DFT results

SiSSe, sheet; PBE (remark: doubtful); electron affinity 5.30 eV
Ni2B (I4/mcm), P substituting for B, 1 in 8; r2SCAN; mean density of states in a window of roughly ±0.4 eV centred on E_F 0.599 states/eV per atom